Simulation summary

We ran r2SCAN on PbSi$_{6}$C$_{7}$ (I$\bar{4}$m2) and found that its density is 4.837 g/cm³, its mean distance to the nearest neighbour is 1.920 Å, its lattice constant a is 3.159 Å, its lattice constant c is 31.63 Å and its mean distance from the Pb site to its 4 nearest neighbours is 2.206 Å. When RhPt (Pmmn) is calculated with r2SCAN, the density is 17.05 g/cm³, the mean distance to the nearest neighbour is 2.687 Å, the lattice constant a is 2.738 Å, the lattice constant b is 3.858 Å, the lattice constant c is 5.494 Å and the mean distance from the Rh site to its 12 nearest neighbours is 2.728 Å. When Sc$_{2}$SiGeTe$_{6}$ (R3) is calculated with r2SCAN+D3(BJ), the density is 5.171 g/cm³, the mean distance to the nearest neighbour is 2.583 Å, the lattice constant a is 7.048 Å, the lattice constant c is 21.41 Å and the mean distance from the Te site to its first shell of neighbours is 2.545 Å. We ran r2SCAN on Ba$_{5}$Sb$_{2}$P$_{2}$ (Cc) and found that its density is 4.927 g/cm³, its mean distance to the nearest neighbour is 3.153 Å, its lattice constant a is 17.31 Å, its lattice constant b is 8.756 Å, its lattice constant c is 8.828 Å and its β of the conventional cell is 90.70 °.